Ge2Si5C in I-4, (100) surface, 10.5 Å film | PBE | electron affinity (EA) 4.39 eV
BeCl2 in P-3m1, sheet, 2 layers | PBE+D3(BJ) | electron affinity (EA) 1.70 eV
monoclinic Cu2SnS3(010), slab thickness = 11.4 Å | LDA | electron affinity (EA) 4.97 eV
Sc3InAlN5(110) in I4mm, no. 107, slab thickness = 6.7 Å | MS2 | electron affinity (EA) 2.75 eV
Hf2ZrSe6 in P-31m, sheet, 3 layers | PBE0@PBE | electron affinity (EA) 4.49 eV
wurtzite GaAs in P63mc, (11-20) surface, 12.2 Å film | HSE06@PBE | electron affinity (EA) 3.80 eV [observed: GaAs (cubic, F-43m): electron affinity = 4.07 eV]
CaMgSi(010) in Pnma, no. 62, slab thickness = 11.0 Å | r²SCAN | electron affinity (EA) 3.17 eV
chalcopyrite CdGeAs2(110), slab thickness = 4.2 Å | LDA | electron affinity (EA) 4.39 eV
wurtzite ZnS(10-10) in P63mc, no. 186, slab thickness = 13.1 Å | PBE+D3 | electron affinity (EA) 3.60 eV [observed: ZnS (phase not stated): electron affinity = 3.9 eV (300 K)]
LaZnSbO, (100) film, about 8 Å thick (on the ordered crystal's own axes) | PBEsol | electron affinity (EA) 2.49 eV
WMoS4, neutral antisite tungsten on the molybdenum sublattice in a sheet, 36-site supercell | PBE | electron affinity (EA) 4.13 eV
GeSiO4(001) in P2/c, no. 13, slab thickness = 4.7 Å | PBE | electron affinity (EA) 4.26 eV
Rb2PdC2(11-20) in P-3m1, no. 164, slab thickness = 5.3 Å | PBE | electron affinity (EA) 0.65 eV
InN, thin film exposing the (110) face, ~11 Å thick, outermost In replaced by Ga | PBE | electron affinity (EA) 5.09 eV
BaCl2, thin film exposing the (001) face, ~9 Å thick, outermost Cl replaced by F | PBEsol | electron affinity (EA) 1.24 eV
Ga3AlN4(11-20) in P3m1, no. 156, slab thickness = 6.4 Å | PBE | electron affinity (EA) 3.95 eV